Si(111), with one H on each top Si atom, then modified (added H: 5.2 per nm²), recoil ejection of SiH3 from the surface, surface-normal impulse toward the vacuum on all of SiH$_{3}$, linked to the slab by 1 Si–Si bond, its Si located 0.55 Å below the uppermost atom, 1.15 nm² cell at 0 K | r²SCAN | length of its Si-Si bond to the surface (before the kick) 2.34 Å | mean Si-H bond length within the group (before the kick) 1.48 Å | total Bader charge of the group before recoil 0.04 e